Calculated properties

HSE06+D3 gives As2 Te1 Zn1 (R3m) (ε_biax = +0.5% in the (0001) plane) a computed band gap of 0.90 eV. DFT-LDA predicts that Hf3 Se1 Te2 (R32) has an elastic constant C44 of 125.7 GPa, a Poisson's ratio (Hill average) of 0.264, a longitudinal speed of sound in a polycrystal of 4.451 km/s, a transverse speed of sound in a polycrystal of 2.519 km/s and an elastic Debye temperature of 302.2 K. When PbI2 (P-3m1) is measured, the band gap is 2.3 eV (hexagonal, 300 K, direct). GW (G0W0 from LDA) gives 2H-PbI2 a computed band gap of 3.24 eV. DFT (r2SCAN) predicts that Ni6 Sn1 Sr2 (C2/m) (under uniaxial strain of +1% in the [100] direction) has a computed band gap of 0.00 eV. DFT (r2SCAN) predicts that Ni3Sb (Pm-3m) has a density of states within about 0.2 eV of the Fermi level of 0.862 states/eV per atom, a mean Fermi velocity of 2.845 10⁵ m/s, a shear modulus (Hill average) of 69.16 GPa, a Young's modulus (Hill average) of 184.6 GPa, an elastic constant C11 of 268.9 GPa and an elastic constant C12 of 144.9 GPa. DFT (r2SCAN) gives Cs1 F6 K1 Te1 (P312) a median energy of the optical transitions of 9.260 eV. rMS-RPBEl gives Sc3InGaN5 (Imm2) an energy of formation of -0.93 eV/atom. DFT (PBEsol) gives Cd1 Mn1 Se2 (R3m) (remark: not the ground state; without LO-TO splitting) a top optical phonon of 215 cm-1. DFT (PBEsol) predicts that Al1 Mo1 Nb2 (Immm) has a computed band gap of 0.00 eV. DFT (PBEsol) gives LaCoInGaBi (P1) a volume of 23.7 Å³/atom. LDA (VWN) predicts that Y2SiGe (Amm2) has a density of states within about 0.2 eV of the Fermi level of 0.518 states/eV per atom and a mean Fermi velocity of 4.344 10⁵ m/s. DFT (r2SCAN) gives Ag1 Au1 Pd2 Sn4 (P-3m1) (at the lattice parameters of Pd2AuCuSn4) a bulk modulus of 126 GPa. hybrid DFT (HSE06) gives Mg1 O3 Zr1 (P4mm) a computed band gap of 3.73 eV. vdW-DF3-opt2 gives CrB-type VB (Cmcm) a density of states within about 0.2 eV of the Fermi level of 0.307 states/eV per atom and a mean Fermi velocity of 3.986 10⁵ m/s. DFT (r2SCAN) gives Sc4RuNi (I422) (at 4 GPa) an elastic constant C33 of 190.0 GPa, an elastic constant C44 of 12.36 GPa, a Poisson's ratio (Hill average) of 0.397, a longitudinal speed of sound in a polycrystal of 5.287 km/s, a transverse speed of sound in a polycrystal of 2.187 km/s and an elastic Debye temperature of 278.0 K. SevenNet-0 (machine-learned potential) predicts that Cd1 Mn1 Si1 (P4/nmm) (remark: not the ground state; doubtful: it relaxed to a cell whose proportions differ from the given one's by over 8%) has a volume of 16.8 Å³/atom. DFT (r2SCAN) predicts that Al2 Cu1 P1 Te2 (I-4m2) has a volume of 24.8 Å³/atom. HSE06+D3(BJ) predicts that 1T-ZrTe2 (P-3m1) has a computed band gap of 0.00 eV. HSE06+D3 gives Al4 Ga4 S1 Se7 (P3m1) a lattice constant a of 3.725 Å, a lattice constant c of 32.97 Å, a density of 4.073 g/cm³, a mean distance to the nearest neighbour of 2.433 Å, a shortest distance from Ga to its first shell of neighbours of 2.369 Å and a longest distance from Ga to its first shell of neighbours of 2.495 Å. DFT (r2SCAN) gives Ba2 Bi1 O9 Sc1 Ti2 (Cmmm) (remark: doubtful) a hole mass (harmonic mean over directions) of 1.357 m_e. DFT (PBEsol) gives NiTa2Ge2 (C2/m) an energy of formation of -0.38 eV/atom. MGGAC gives Co1 Ir2 Ni3 Pd2 Si4 (Fmm2) (shear strain of +2.25% between the [010] and [100] directions) a density of states within about 0.4 eV of the Fermi level of 0.482 states/eV per atom. DFT (r2SCAN) predicts that Al1 B1 Ca1 O6 Sn1 (R3) has a mean electron mass of 0.52 m_e. WC gives Ca1 Pd1 Sn6 (P4/mmm) a volume of 27.2 Å³/atom. DFT (PBEsol) gives Cr1 N6 Nb3 Zr2 (P3m1) (FM ordering) a density of states within about 0.4 eV of the Fermi level of 0.413 states/eV per atom, a spin polarisation near the Fermi level of -4.59 % and a largest spin moment on one atom of 1.898 μB. CHGNet 0.3.0 (machine-learned potential) gives Pt4MgGa5 (Cm) (+1% uniaxial strain along [001]) (remark: doubtful: it relaxed to a cell whose proportions differ from the given one's by over 8%) a volume of 17.2 Å³/atom. MACE-MPA-0 (machine-learned potential) predicts that Au2 Ga1 Te3 (Cc) has a lowest optical phonon at the zone centre (negative if imaginary) of 22.89 cm⁻¹. rev-vdW-DF2 predicts that CaAl2SnO6 (P-3m1) has a bulk modulus of 160 GPa. vdW-DF2 gives Hf1 S1 Se1 (C2/m) a mean electron mass of 0.55 m_e. MACE-MPA-0+D3(BJ) (machine-learned potential) gives Bi1 P1 Se1 Sr4 (I4mm) (remark: without LO-TO splitting) a top optical phonon of 268 cm-1. mTASK predicts that C8H18N2O4 (C2/m) (4 GPa) (remark: doubtful) has a mean electron mass of 2.20 m_e. hybrid DFT (HSE06) gives Br3 In2 Na1 (Immm) a volume of 34.0 Å³/atom.